Formula  Symmetry  System  Functional  Remark  Result
Al₅Ni₂Pt₂Rh  -  slab model of the (110) surface, thickness ≈ 8 Å, indices referred to the ordered cell, Ir substituted for the outermost Pt  PBEsol  -  density of states within about 0.2 eV of the Fermi level 0.448 states/eV per atom
Ag₂Au₂La  I4/mmm, No. 139  (101) surface, slab thickness = 11.5 Å  r2SCAN+SOC  -  density of states within about 0.2 eV of the Fermi level 0.455 states/eV per atom
ZnAl  P4/nmm  (100) surface, 9.8 Å film  LDA  doubtful  density of states within about 0.2 eV of the Fermi level 0.300 states/eV per atom
CuGa₃Ti₃  C2/m, No. 12  (001) surface, slab thickness = 13.4 Å  PBEsol  -  density of states within about 0.2 eV of the Fermi level 0.765 states/eV per atom
TaTiW₂  F4̄3m, No. 216  (110) surface, slab thickness = 4.5 Å  N12  -  density of states within about 0.2 eV of the Fermi level 1.441 states/eV per atom
Ag₄Al₅  I4/mmm, No. 139  (100) surface, slab thickness = 12.8 Å  PBEsol  -  density of states within about 0.2 eV of the Fermi level 0.342 states/eV per atom
CuGe  P6₃/mmc, No. 194  (112̄0) surface, slab thickness = 11.3 Å  HSE06  -  density of states within about 0.2 eV of the Fermi level 0.313 states/eV per atom
BaPdGa  -  (110) film, about 10 Å thick (on the ordered crystal's own axes), with Sr for the outermost Ba  WC  -  density of states within about 0.2 eV of the Fermi level 0.605 states/eV per atom
La₂PdRh₂  -  slab model of the (100) surface, thickness ≈ 9 Å, indices referred to the ordered cell, Lu substituted for the outermost La  HSE06  -  density of states within about 0.2 eV of the Fermi level 0.557 states/eV per atom
Pt₄Rh₄V  I4/mmm, No. 139  -  PBEsol  -  density of states within about 0.2 eV of the Fermi level 0.862 states/eV per atom; shear modulus (Hill average) 145.8 GPa; Young's modulus (Hill average) 374.2 GPa; elastic constant C11 481.5 GPa; elastic constant C12 156.5 GPa; elastic constant C13 220.5 GPa
Ga₂NY₄  I4/mmm, No. 139  (001) surface, slab thickness = 14.8 Å  r2SCAN  -  density of states within about 0.2 eV of the Fermi level 0.496 states/eV per atom
CoCu₂Ni₃  P3̄m1, No. 164  (0001) surface, slab thickness = 6.1 Å  PBEsol  -  density of states within about 0.2 eV of the Fermi level 1.580 states/eV per atom; spin polarisation near the Fermi level -74.60 %; largest spin moment on one atom 1.859 μB
MoS₃SeTa  Cm, No. 8  atomically thin sheet, 3-layer stack  MVS  -  density of states within about 0.2 eV of the Fermi level 0.452 states/eV per atom
GeSi₃TiZr  C2, No. 5  -  LDA  -  density of states within about 0.2 eV of the Fermi level 0.368 states/eV per atom
IrRhTi₄  P4/mmm, No. 123  (101) surface, slab thickness = 5.8 Å  LDA  -  density of states within about 0.2 eV of the Fermi level 1.092 states/eV per atom
NiRuScZn  F4̄3m, No. 216  (110) surface, slab thickness = 4.3 Å  PBEsol  -  density of states within about 0.2 eV of the Fermi level 1.025 states/eV per atom